P21/c ZrO2 with 6.25% of the cations replaced by Sn, polar-phase (001) in-plane lattice, ε∥ = 0%, this phase in its lowest-energy epitaxial orientation, single quasirandom Zr30Sn2O64 supercell / r2SCAN+rVV10 / average Bader charge of Sn: 2.60 e / average Bader charge of Zr: 2.68 e / average Bader charge of O: -1.34 e